Crystal, Space group, Theory, Remark, Computed VBM–CBM gap [eV], lab value
HgRbS3Y, Cmcm, HSE06 hybrid DFT, -, 2.96, -
La3CuSn2, Pnma, r2SCAN meta-GGA, -, 0.00, -
CaCeNa2Se4, P2/m, HSE06 hybrid DFT, -, 1.74, -
As2RbSe4, P-1, HSE06 hybrid DFT, -, 1.82, -
Br4InK2Rb, P2/m, HSE06 hybrid DFT, -, 3.94, -
C8H9N3S, P21, HSE06 hybrid DFT, -, 4.43, -
Cl8InLi5, F-43m, r2SCAN meta-GGA, -, 3.04, -
H2LaMgP, P4mm, HSE06 hybrid DFT, -, 1.69, -
AgBr6Fr2Sb, Fm-3m, HSE06 hybrid DFT, -, 1.51, -
O9Ra3Sc2U, P-3m1, HSE06 hybrid DFT, -, 3.46, -
Bi2O10SeTe2, C2/c, HSE06 hybrid DFT, -, 4.85, -
As2Cs2Ga2O, C2/m, HSE06 hybrid DFT, -, 1.70, -
Si2SnY2, P4/mbm, HSE06 hybrid DFT, -, 0.00, -
EuO13Pb4Sb3, Cm, HSE06 hybrid DFT, -, 2.50, -
Br6SnTl2Zn, R-3, HSE06 hybrid DFT, -, 2.35, -
CdIn2GeN4, I-42m, HSE06 hybrid DFT, -, 1.15, -
Al2CO, P-4m2, HSE06 hybrid DFT, -, 1.94, -
B2O6RaSn, R-3, HSE06 hybrid DFT, -, 5.50, -
H2LiO2P, C2/m, HSE06 hybrid DFT, -, 6.74, -
Al3Ni, Cmcm, r2SCAN meta-GGA, -, 0.00, "Al3Ni (Pnma): band gap 0 eV (metallic, no gap)"
Y2Ag, P4/mmm, r2SCAN meta-GGA, -, 0.00, -
O6ScSr2Zr, P21/c, r2SCAN meta-GGA, -, 0.00, -
Rb2LaPuSe4, P2/m, HSE06 hybrid DFT, -, 2.12, -
Bi2In3S7, Cmc21, HSE06 hybrid DFT, -, 0.00, -
KSmMgCl6, P-31c, HSE06 hybrid DFT, 4f levels left out, 6.47, -
FrH2Na, P4/nmm, HSE06 hybrid DFT, -, 3.45, -
Ca3AgGa, Cmcm, r2SCAN meta-GGA, -, 0.00, -
NdSe2, P4/nmm, HSE06 hybrid DFT, 4f levels left out, 0.00, -
distorted trirutile CrO6Ta2, -, HSE06 hybrid DFT, -, 1.38, -
MgSc2Sn2, Cmc21, HSE06 hybrid DFT, -, 0.00, -
ErCuW2O8, P-1, r2SCAN meta-GGA, 4f levels left out, 1.30, -
Cu2Mn3TiS8, R-3m, HSE06 hybrid DFT, -, 0.00, -